Computed values

| Compound | Space group | Case | Method | Remark | Result |
|---|---|---|---|---|---|
| bare (0001)-oriented Co | - | band of the C-C stretch of CH bonded to two C (mixed with the bend of CH bonded to two C and Co; the 4th highest in wavenumber of 4 such; one mode per cell) at the reacting site after the step aniline → NHPh* + H* (aniline dissociates at a bond to H), A_cell = 0.8 nm² | r2SCAN+rVV10 | such values missed their lab check in r2SCAN+rVV10; the product may have lower forms | harmonic vibrational frequency 937 cm-1 |
| reaction Ti(N(CH3)2)3(Cp)* + H* → Ti(N(CH3)2)3* + CpH* on Si-terminated C49-TiSi2(021) (axes a < c < b) | - | - | harmonic transition-state theory on r2SCAN+rVV10//rev-vdW-DF2 | the same calculation in rev-vdW-DF2 missed its lab check on barriers; the path may rise further; only an estimate, as no saddle converged | base-10 logarithm of the per-site forward rate constant in s⁻¹ at 200 °C and unit coverages -6.0; base-10 logarithm of the per-site forward rate constant in s⁻¹ at 300 °C and unit coverages -2.4; base-10 logarithm of the per-site forward rate constant in s⁻¹ at 400 °C and unit coverages 0.1; log₁₀(k_−1/s⁻¹), reverse step, per site with θ = 1 for each reacting adsorbate, T = 300 °C -7.8 |
| formation of Ti(N(CH3)2)(CH3)Cl2 and SiH3Cl from Ti(CH3)Cl3 and SiH3N(CH3)2 by gas-phase ligand exchange | - | - | transition-state theory with Eckart tunneling on PBE0-D3(BJ)//ωB97X-D3(BJ) | not checked against measurements | log10 of the bimolecular rate constant in cm³/(molecule·s) at 100 °C (high-pressure limit) -20.6; log10 of the bimolecular rate constant in cm³/(molecule·s) at 200 °C (high-pressure limit) -19.7; log10 of the bimolecular rate constant in cm³/(molecule·s) at 300 °C (high-pressure limit) -19.0; log10 of the bimolecular rate constant in cm³/(molecule·s) at 400 °C (high-pressure limit) -18.5 |
| Cu2Al3 | P-3m1 | free-standing 0.74 nm diameter [2-1-10] nanowire, 12 atoms per repeat, as Al7Cu5 | RPBE on rescaled r2SCAN geometries | not checked against measurements; partly reconstructed from the ideal cut | E − E_bulk per atom (0 K, μ of excess atoms set to that of metallic Cu) 0.597 eV atom⁻¹; E_excess/A_nominal at 0 K (surplus atoms vs. metallic Cu) 1.17 J m⁻² |
| Cu | Fm-3m, No. 225 | ordered alloy with Sc substituting for 1 of 16 Cu atoms, charge-neutral Cu15Sc supercell (Im-3m) under uniaxial tensile stress along [110] | r2SCAN meta-GGA | - | transverse strain perpendicular to the loading direction and to [001] at 1% tensile strain 0.2 %; transverse strain perpendicular to the loading direction and to [001] at 2.5% tensile strain 0.5 %; transverse strain perpendicular to the loading direction and to [001] at 3.8% tensile strain 0.7 %; transverse strain perpendicular to the loading direction and to [001] at 4.4% tensile strain 0.9 %; transverse strain perpendicular to the loading direction and to [001] at 5% tensile strain 1.1 %; transverse strain perpendicular to the loading direction and to [001] at 6.2% tensile strain 1.5 % |
| HfZrO4 | Pc, No. 7 | Sb(Hf), net spin moment: 1 μB for charge 0, 0 μB for charge -1 | HISS | one charge is never the lowest (negative U); the host also self-traps holes; such barriers missed their lab check, and real ones can be far lower | classical barrier to hole trapping by the defect in charge state -1, from configuration-coordinate curves 1.27 eV; Marcus barrier for hole capture in charge state -1 0.91 eV |
| amorphous oxide with a metal composition of In:Ga:Zn = 1:1:4 | - | Zn atom (neighbours O at 1.85, 1.86 and 2.01 Å; nearest metal Zn at 2.86 Å; 2.15 Å from the defect) at an O vacancy (charge +2; the missing O was bonded to 1 In and 3 Zn; nearest metals Zn at 1.8 Å, Zn at 2.0 Å, Zn at 2.2 Å, In at 2.4 Å and Ga at 3.5 Å) | LAK ΔSCF on r2SCAN geometries | not checked against measurements; a learned potential made the glass; without the cell's charged background, about 0.2 eV higher per unit of positive charge | XPS chemical shift ΔE_b of the Zn 2p level relative to its mean in the defect-free film 0.65 eV |
| gaseous Hf(NMe2)3(NSi2H6) | - | name: tris(dimethylamido)(disilylamido)hafnium | ωB97M-V//ωB97X-D3(BJ) | - | N 2p weight in the hole orbital created by vertical ionization 70 %; H 1s weight in the hole orbital created by vertical ionization 18 %; Hf 5d weight in the hole orbital created by vertical ionization 7 %; rms radius of the hole orbital for vertical ionization 1.7 Å |
| CoCl2(10-14) + 1 CoCl2 unit | - | reaction Co(THF)2* + 2 Cl* → CoCl2(THF)2(g) at the added Co atom (originally bonded to 4 Cl), A = 1.49 nm² per surface cell | r2SCAN+rVV10 | not checked against measurements | etch product desorption energy 1.58 eV |
| hydroxylated α-Al2O3(0001), with 15.3 bridging OH per nm² | - | C atom (in C3NiO3; bonded to O and Ni; one of 3 alike) of the adsorbed product of the step Ni(CO)4 → Ni(CO)3* + CO, coverage 0.73 per nm² | r2SCAN ΔSCF on r2SCAN+rVV10 geometries | not checked against measurements; the product may have lower forms | initial-state C 1s binding-energy shift referenced to C with O and Ni neighbors in gas-phase Ni(CO)4 -1.18 eV |
| Si dangling bond (backed by two Si and one O) with added H near the interface of Al-doped HfO2/SiO2 on Si(001) | - | 0.6 Å beneath the top (001) surface of Si in contact with SiO2, interface 1 | HSE06 hybrid DFT | one site in one model; a lower structure may be missing; this method missed its lab check | passivation energy E_pass vs. molecular H2 (E_F = E_v + E_g/2 of Si, exothermic if negative) -1.38 eV |
| sublimation 1/4 Ag4(C10H17N2)4(s) → AgC10H17N2(g) (C10H17N2 has SMILES CC1(C)CC2CC(C)(C)[N-]C2=N1) | - | molecular crystal, space group Fddd, 2 formula units per primitive cell, an ordered model of a disordered crystal | r2SCAN-D4//rev-vdW-DF2 | the same calculation in rev-vdW-DF2 missed its lab check on differences between like compounds | static-lattice sublimation energy 315.3 kJ/mol; ΔH_sub(298 K) 307.9 kJ/mol |
| InSb (F-43m) with Be replacing 1.56% of the In atoms (2.3×10²⁰ cm⁻³) | - | neutral dopants in a periodic supercell, lattice constants fixed at the undoped r2SCAN+rVV10 values, without SOC | LAK on r2SCAN geometries | not checked against measurements | valence band maximum relative to the Fermi level 0.124 eV; conduction band minimum relative to the Fermi level 0.475 eV |
| SiC | P63mc, No. 186 | interstitial hydrogen at a (0001) single Shockley-type stacking fault, (4,2) in Zhdanov notation,, 6H polytype, Zhdanov symbol read towards the Si-terminated face, charge state q = +1 | r2SCAN meta-GGA | not checked against measurements | guest–fault segregation energy from the favourable side of the polar fault, lowest site near its centre, negative if bound 0.000 eV |
| amorphous oxide with a metal composition of In:Ga:Zn = 5:1:6 | - | O atom (bonded to 2 In and 2 Zn at 2.06 to 2.17 Å), melt-quench model no. 6, without defects | r2SCAN meta-GGA | such values missed their lab check; a learned potential made the glass | ¹⁷O quadrupolar coupling constant C_Q -1.94 MHz; quadrupole asymmetry parameter η 0.82 |
| amorphous In-Zn-O with In:Zn = 1:1 | - | O atom (bonded to 3 In and 1 Zn; 3.55 Å from the defect) at an O vacancy (charge +2; the missing O was bonded to 3 In and 1 Zn; nearest metals Zn at 1.8 Å, In at 2.5 Å, In at 2.7 Å, In at 2.7 Å and Zn at 3.0 Å) | r2SCAN meta-GGA | such values missed their lab check; a learned potential made the glass; includes a lasting rearrangement of the glass | ¹⁷O quadrupolar coupling constant C_Q -2.59 MHz; quadrupole asymmetry parameter η 0.42 |
| wurtzite ZnO | P63mc | Ir on Zn's site, charge +1, spin 1, about Cs symmetry, nucleus: O with 4 Zn at 1.96 to 1.97 Å, 5.11 Å from the atom with the most spin, mean of 2 alike | HSE06 hybrid DFT | - | ¹⁷O Fermi contact term -2.60 MHz; anisotropic ¹⁷O hyperfine coupling constant b (A∥ = a + 2b) -0.45 MHz; e²qQ/h for ¹⁷O -0.17 MHz; η 0.88; atomic spin population (Voronoi partitioning) 0.005 electrons; site-projected net spin of s character (PAW sphere) 0.001 electrons |
| H-covered NbN(100) at a coverage of 2.6 H atoms/nm², starting from the clean surface | - | A = 0.78 nm² per surface cell | rev-vdW-DF2//r2SCAN+rVV10 | - | Φ 4.55 eV; work-function difference, modified minus unmodified surface 0.99 eV |
| the gas-phase ligand exchange TaH2F3 + AlH3 → TaH3F2 + AlH2F | - | - | ωB97X-D3(BJ) | - | reacting Ta-F bond length in reactant 1 1.87 Å; Mayer bond order of the reacting Ta-F bond in the first reactant 1.06; first reactant's Hirshfeld charge on tantalum 0.84 e; Al–H bond length (reacting bond, second reactant) 1.59 Å; MBO of the reacting Al–H bond in reactant 2 0.95; q_Hirshfeld(Al) in reactant 2 0.49 e |
| amorphous Ga-Zn oxide (Ga:Zn = 5:1) | - | O atom (bonded to 3 Ga; 2.62 Å from the defect) at interstitial H (charge +1; as a hydroxyl; nearest metals Ga at 2.4 Å, Ga at 2.4 Å, Ga at 2.6 Å, Zn at 2.7 Å and Zn at 3.1 Å) | LAK on r2SCAN geometries | such values missed their lab check; a learned potential made the glass; the sign means little, as η is near 1 | ¹⁷O quadrupolar coupling constant C_Q 4.51 MHz |
| amorphous oxide with a metal composition of In:Ga:Zn = 2:1:3 | - | Zn atom (bonded to 4 O; 3.92 Å from the defect) at interstitial H (charge +1; as a hydroxyl; nearest metals In at 2.5 Å, In at 2.6 Å, Ga at 2.6 Å, Zn at 2.7 Å and In at 2.7 Å) | HSE06 on r2SCAN geometries | such values missed their lab check; a learned potential made the glass | ⁶⁷Zn NMR quadrupolar coupling parameter C_Q 16.7 MHz |
| monoclinic ZrO2 | P21/c, No. 14 | Ga(Zr)–Sc(Zr) pair, charge -1, spin 1/2, about C1 symmetry, nucleus: Ga with 6 O at 1.92 to 2.11 Å, part of the defect, 2.11 Å from the atom with the most spin | r2SCAN on HSE06 geometries | this charge is never the stable one | ⁶⁹Ga quadrupole coupling constant 19.0 MHz; atomic spin population (Voronoi partitioning) -0.008 electrons |
| m-HfO2 | - | La(Hf)–Si(Hf) pair, charge 0, spin 1/2, about C1 symmetry, nucleus: O with 3 Hf at 2.05 to 2.12 Å, 2.68 Å from the atom with the most spin | PBEsol on HSE06 geometries | a lower, rearranged state exists | ¹⁷O Fermi contact term -3.74 MHz; anisotropic ¹⁷O hyperfine coupling constant b (A∥ = a + 2b) -4.56 MHz; e²qQ/h for ¹⁷O -0.49 MHz; atomic spin population (Voronoi partitioning) 0.028 electrons |
| CH3N adsorbed on Al/Ru-terminated RuAl(110) | - | - | r2SCAN+rVV10//rev-vdW-DF2 | the same calculation in rev-vdW-DF2 missed its lab check; the slab's lower magnetic state isn't used | formation energy w.r.t. CH4(g) + NH3(g) + H2(g) 0.19 eV |
| formation of CrO2Cl and SiCl4 from CrO2Cl2 and SiCl3 via gas-phase abstraction | - | - | collision theory for hard spheres 5 Å across | not checked against measurements; no saddle was found, and the real rate may be far lower; one step's saddle wasn't found in DFT | log10 of an upper limit on the rate constant (cm³ molecule⁻¹ s⁻¹) at 100 °C in the high-pressure limit -9.6; log10 of an upper limit on the rate constant (cm³ molecule⁻¹ s⁻¹) at 200 °C in the high-pressure limit -9.5; log10 of an upper limit on the rate constant (cm³ molecule⁻¹ s⁻¹) at 300 °C in the high-pressure limit -9.5; log10 of an upper limit on the rate constant (cm³ molecule⁻¹ s⁻¹) at 400 °C in the high-pressure limit -9.5 |
| InGaZnO4 | P2/m | Au on Ga's site, Ga and Zn ordered in rows, charge -1, spin 1/2, about Cs symmetry, nucleus: O with 2 Zn at 1.90 Å, 1 Ga at 1.94 Å and 1 Au at 2.35 Å, 2.35 Å from the atom with the most spin | HSE06 hybrid DFT | - | l = 1 component of the spin population in the atom's PAW sphere 0.051 electrons |
| unfunctionalized NiAl(110) | - | ordered monolayer of the carboxylic acid C13H23F3O2 (R-COOH → RCOO* + ½ H2, R = 12,12,12-trifluorododecyl) | BEEF-vdW on rev-vdW-DF2 geometries | not checked against measurements; a small difference, which magnifies errors | differential reaction energy per molecule from 2.89 to 3.46 molecules/nm² (negative = favorable) -1.9 eV; differential reaction energy per molecule from 3.46 to 4.33 molecules/nm² (negative = favorable) -2.2 eV |
| bare (0001)-oriented Ru | - | band of the symmetric W-F stretch of F bonded to Ru and W (one mode per cell) at the reacting site before the step WF5* → WF4* + F* (earlier: WF6 dissociates at its bond to F), A_cell = 1.0 nm² | DFT (PBEsol) | such values missed their lab check in r2SCAN+rVV10 | harmonic vibrational frequency 523 cm-1 |
| aqueous cleavage of the Sn-O bond of Sn(CH3)(OH)2-OSn(OH)2CH3 (a cluster model of a tin-oxo resist) by HO2⁻ (keeping its O-O bond) | - | 3 additional explicit water molecules, 1 M etchant, pathway in which the metal first binds the incoming group | B3LYP-D4/C-PCM | this method missed its lab check; a lower path may exist; the metal has fewer neighbors than in many solids, so may react far more easily than its film; the metal may hold too few waters; ωB97M-V's barriers on metals are below measured ones; forms with a further bridge, which can be much lower, were left out | ΔG at 25 °C from the lower to the upper of the two points defining the ωB97M-V barrier 35.2 kJ/mol |
| (010)-oriented β-Ga2O3 with a hydroxylated surface (terminal OH: 5.8 × 10¹⁴ cm⁻², bridging OH: 5.8 × 10¹⁴ cm⁻²) | - | surface Ga atom (bonded to 5 O, and to O of the adsorbate; 1.8 Å below the adsorbate-free surface's top heavy atom) beside reacted acetylacetone (enol) (split into C5H7O2 (on Ga) and H (on O)), adsorbed at an areal density of 0.73/nm² | r2SCAN ΔSCF on r2SCAN+rVV10 geometries | its lab check passed, but had no case like this; its calibration, in a metal, may not carry over; other products may be lower | E_B(Ga 2p3/2) (adsorbate-free surface E_vac = 0, calibrated to one experimental line) 1122.37 eV |
| Mo | Im-3m, No. 229 | H–H interstitial–interstitial complex, 108-site supercell, H–H distance 1.87 Å, 2 shared host neighbors, each H coordinated by 4 Mo | RPBE on rescaled r2SCAN geometries | not checked against measurements | E_bind (> 0 attractive, < 0 repulsive) -0.103 eV |
| α-Ga2O3 (R-3c) with Ti on 1.56% of the Ga sites (6.5×10²⁰ cm⁻³) | - | periodic array of neutral dopants, at the undoped r2SCAN lattice, site symmetry 1, no spin-orbit coupling | LAK on r2SCAN geometries | not checked against measurements; another form is close in energy, and other methods may prefer it; one dopant per cell can't show mixed charge states | number of free charge carriers in the host bands per impurity atom 0.00 |